The reaction [C6H5O3P]H* + MoCl5 → [C6H5O3P]MoCl4* + HCl at a full inhibitor layer of phenylphosphonic acid (bound by PhPO3H2 → PC6H6O3* + ½ H2; 4.5 per nm²), less one molecule per cell, on bare TiN(100) (1.78 nm² cell, gas at 10 Pa) was studied in transition-state theory on r2SCAN+rVV10 (remark: not checked against measurements; an unconfirmed saddle; each molecule is taken to wait as the bound ion; the adsorbed precursor is ionized, so this holds only at about one per cell; with estimated vibrations), where its log10 of the prefactor of the reaction from the adsorbed state in s⁻¹ (400 °C) equals 10.8 and its log10 of the rate constant of the reaction from the adsorbed state in s⁻¹ (400 °C) equals -5.2.
Within transition-state theory on r2SCAN+rVV10, the reaction MoCl5 → MoCl4* + Cl* at a full inhibitor layer of 1-octanethiol (bound by OctSH → C8H17S* + ½ H2; 6.1 per nm²) on clean tungsten (110) surface (1.48 nm² cell, gas at 10 Pa) (remark: not checked against measurements; from a constrained structure, not a true saddle; the adsorbed precursor is ionized, so this holds only at about one per cell; the top may be a constrained point on the way into the layer; with estimated vibrations) is found to have a log10 of the prefactor of the reaction from the adsorbed state in s⁻¹ (400 °C) of 11.8 and a log10 of the rate constant of the reaction from the adsorbed state in s⁻¹ (400 °C) of -23.6.
Within transition-state theory on r2SCAN+rVV10, the reaction C6H5S* + H2 → PhSH + H* at a full inhibitor layer of benzenethiol (bound by PhSH → C6H5S* + ½ H2; 2.0 per nm²) on clean molybdenum (110) surface (1.54 nm² cell, gas at 10 Pa) (remark: this method missed its lab check on layers' densities and losses; includes a rearrangement of the surface; the products lie above the transition state; the saddle covers only an earlier part of the step; the saddle may be that of another motion) is found to have a log10 of the prefactor of the reaction from the adsorbed state in s⁻¹ (250 °C) of 13.6.
The reaction MoOCl4 → MoOCl4* (with its Mo=O added across a bond of the surface's Si, which opens) on a-SiO2 with 4.1 F/nm² (1.45 nm² cell, gas at 10 Pa) was studied in transition-state theory on r2SCAN+rVV10 (remark: this method missed its lab check on sticking probabilities; a higher saddle may lie on the way; one patch of a glass that a learned potential made; the slab has a lower form; with estimated vibrations), where its log10 of the prefactor of the reaction from the adsorbed state in s⁻¹ (250 °C) equals 12.1 and its log10 of the rate constant of the reaction from the adsorbed state in s⁻¹ (250 °C) equals -0.4.